Simulation summary

Q: What does rev-vdW-DF2//r2SCAN+rVV10 give for the reaction O-[C3H9Si]* + Ru(acac)2(CO)2 → O-Ru(acac)(CO)2* + [C3H9Si]acac (Ru(acac)2(CO)2 = bis(acetylacetonato)dicarbonylruthenium) at a full inhibitor layer of (dimethylamino)trimethylsilane (bound by SiMe3(NMe2) + H* → SiC3H9* + C2H7N; 2.8 per nm²) on amorphous SiO2 surface bearing 4.1 OH groups per nm² (1.45 nm² cell) (remark: not checked against measurements; from a constrained structure, not a true saddle; one patch of a glass that a learned potential made; the slab has a lower form)?
A: The transition-state energy (relative to the separated reactants) is 3.33 eV and the activation barrier (from the adsorbed state) is 4.08 eV.

Task: estimate the B2GP-PLYP-D3(BJ)//ωB97X-D3(BJ) result for the electron-induced dipolar dissociation of gaseous CoI(CO)2 into I⁻ and Co(CO)2⁺ (remark: not checked against measurements).
Answer: thermochemical threshold energy at 0 K 6.73 eV

Q: What does HSE06 on r2SCAN geometries give for an O atom (bonded to 1 In, 2 Ga and 1 Zn; 3.41 Å from the defect) at an O vacancy (charge 0; the missing O was bonded to 2 In and 1 Ga; nearest metals In at 2.0 Å, In at 2.4 Å, Ga at 2.6 Å, Zn at 3.1 Å and In at 3.8 Å) in amorphous 1:1:2 indium-gallium-zinc oxide (remark: such values missed their lab check; a learned potential made the glass)?
A: The quadrupole coupling C_Q of ¹⁷O is 2.60 MHz.

Task: estimate the r2SCAN+rVV10 result for wurtzite AlN with Ca on 16.7% of the cation sites and Hf on 16.7% of the cation sites ((0001) film at +3% biaxial strain, one quasi-random Al32Ca8Hf8N48 cell) (remark: not checked against measurements).
Answer: longitudinal sound speed along c at open circuit 7.02 km/s

Q: What does r2SCAN + Landauer transport give for interstitial O at the 52.2° Σ75 asymmetric GB in bcc Mo with (3 -4 0)/(2 -11 10) planes (site ranked 27 of 142 from the most stable by a learned potential, 0.67 solute atoms per nm²) (remark: this method missed its lab check on pure metals' clean boundaries; the solute changed the boundary's structure)?
A: The specific resistance added to the clean boundary's is 0.061 fΩ m², the specific resistance is 1.01 fΩ m², the mean electron reflection probability (incident from the (3 -4 0) grain) is 54.6 %, the mean electron reflection probability (incident from the (2 -11 10) grain) is 53.9 % and the Landauer conductance per area is 0.5392 ×10¹⁵ S/m².

Task: estimate the a collision-limit estimate on ωB97M(2)//PBE0-D3(BJ) result for the gas-phase reaction LaCp2(OH) → LaCp2 + OH (remark: not checked against measurements).
Answer: log10 of an upper bound on the high-pressure rate constant in s⁻¹ (200 °C) -40.9, log10 of an upper bound on the high-pressure rate constant in s⁻¹ (300 °C) -30.9 and log10 of an upper bound on the high-pressure rate constant in s⁻¹ (400 °C) -23.9

Task: estimate the r2SCAN+rVV10 result for the reaction As-Se + H2O → As-OH + H-Se of one molecule with one As-Se bond in As2Se3 (amorphous) (at one 2.4 Å bond picked for a low transition state and for a low product, with the attacked As bonded to 3 Se, and the leaving Se to 2 As at an angle of 86° to the bond) (remark: a learned potential made the glass).
Answer: zero-point correction to the energy of the molecule beside the bond before it reacts (relative to the free gas and the empty glass) 0.05 eV

Task: estimate the DFT-HSE06 result for Sr/Zr co-substituted wurtzite AlN with cation-site fractions of 12.5% Sr and 12.5% Zr (stress-free, one quasi-random Al36Sr6Zr6N48 cell).
Answer: static permittivity perpendicular to c (at fixed strain) 10.17 and static permittivity along c (at fixed strain) 12.20

Q: What does transition-state theory on r2SCAN+rVV10 give for the reaction Ru(EtCp)* + H2 → RuH* + EtCpH on amorphous Ta2O5 with 4.7 OH per nm², carrying the product of O-H* + Ru(EtCp)2 → O-Ru(EtCp)* + EtCpH (1.27 nm² cell, gas at 10 Pa) (remark: not checked against measurements; a lower path may exist; a structure isn't fully relaxed; one patch of a glass that a learned potential made; other bonds change too; the adsorbed molecule has a nearly broken bond; the product can fall back, so it assumes a further step that takes 1 s; the saddle covers only part of the step; the slab has a lower form; with estimated vibrations)?
A: The log10 of the net rate per site in s⁻¹, ignoring competing reactions (150 °C) is -14.8, the log10 of the net rate per site in s⁻¹, ignoring competing reactions (250 °C) is -14.2, the log10 of the net rate per site in s⁻¹, ignoring competing reactions (350 °C) is -13.8 and the log10 of the net rate per site in s⁻¹, ignoring competing reactions (450 °C) is -13.6.

Task: estimate the r2SCAN-D4//ωB97X-D3(BJ) result for the gas-phase dissociative ionization e⁻ + W(OMe) → W + OCH3⁺ (rearranged) + 2 e⁻ (remark: not checked against measurements; includes a large, rough spin-orbit shift; a ground state's spin is unsure).
Answer: thermochemical threshold energy at 0 K 10.93 eV

Q: What does DFT-r2SCAN give for AlN, layered hexagonal, buckling suppressed by constraint, cation-site dopants Ca (16.7%) and V (8.33%) (stress-free, one quasi-random Al36Ca8V4N48 cell) (remark: not checked against measurements)?
A: The energy relative to the wurtzite phase is 239.5 meV per formula unit.

Q: What does r2SCAN+rVV10 give for polar o-ZrO2 with 3.12% of the cations replaced by Sr and 1.56% of the O sites left vacant as compensation ((111) film at -1% biaxial strain, one quasi-random Zr31SrO63 cell)?
A: The volume per cation site is 33.76 Å³, the mean polar displacement of the anions from their fluorite sites is 0.289 Å and the mean in-plane stress (positive if tensile) is -3.7 GPa.

Q: What does DFT-r2SCAN give for polar orthorhombic (Pca21) ZrO2 with Ca on 3.12% of the cation sites and compensating vacancies on 1.56% of the O sites (stress-free, one quasi-random Zr31CaO63 cell, uniform polarization reversal with the polar and spacer layers swapping roles) (remark: the same calculation in r2SCAN+rVV10 missed its lab check; real films switch at far lower fields)?
A: The intrinsic coercive field from the path's steepest slope (forward) is 7.9 MV/cm and the intrinsic coercive field from the path's steepest slope (backward) is 7.0 MV/cm.

Q: What does DFT-r2SCAN give for an O atom (bonded to 2 Ga and 1 Zn; 2.28 Å from the defect) at interstitial H (charge -1; as a hydroxyl; nearest metals Zn at 2.6 Å, In at 2.6 Å, In at 2.7 Å, Ga at 3.0 Å and Ga at 3.1 Å) in amorphous 1:3:2 indium-gallium-zinc oxide (remark: such values missed their lab check; a learned potential made the glass; metals trap two of the electrons, and in HSE06 such forms are almost never as stable as charge +1)?
A: The quadrupole coupling C_Q of ¹⁷O is 3.92 MHz and the field-gradient asymmetry η is 0.51.

Q: What does one-shot HSE06 on r2SCAN+rVV10 orbitals and geometries give for a polar o-phase (Pca21) Hf0.5Zr0.5O2 (111) film with 3 layers of metal ions and vacuum on both sides (polar axis c, Hf and Zr in alternate planes, with 4 × (O replaced by 2 F) on each face per 45 Å² cell) (remark: this method missed its lab check; it may have no barrier to the lower form; only metastable; the k-mesh can miss a band edge)?
A: The ionisation energy (from the bulk band edge, polarization's positive face) is 9.92 eV and the ionisation energy (from the bulk band edge, polarization's negative face) is 9.74 eV.

Q: What does LAK on r2SCAN geometries give for a Zn atom (bonded to 4 O at 1.89 to 2.09 Å) in amorphous gallium-zinc oxide (1:2 Ga:Zn) (defect-free, quenched sample 2) (remark: such values missed their lab check; a learned potential made the glass)?
A: The quadrupole coupling C_Q of ⁶⁷Zn is -26.0 MHz.